Calculations on VTe4 (P4/mcc) with r²SCAN+rVV10 yield an energy of the next band above the CBM at the same k-point, relative to the CBM of 0.66 eV, a smallest energy separation to the next band among states near the valence band maximum of 0.00 eV, a hole effective mass in the lightest direction of 0.31 m0, a highest hole effective mass in any crystal direction of 14.98 m0, a magnitude of the exchange splitting of the valence band edge of 0.00 eV and an energy separation between the highest and second-highest valence bands at the VBM k-point of 0.03 eV.
Calculations on Bi4GaGe4O14(AsO4) (P-1) with r²SCANh yield a calculated band gap with SOC of 2.61 eV, a calculated density of 6.18 g/cm3 and a signed distance to the hull of all other phases (positive above) of 62 meV/atom.
With r²SCAN+rVV10, we obtain for Sn2Cd2Li4SeS7 (P1) a formation energy from the elements of -0.96 eV atom⁻¹.
Calculations on BiPd2 (I4/mmm) with r2SCAN meta-GGA yield a B_0 of 123 GPa.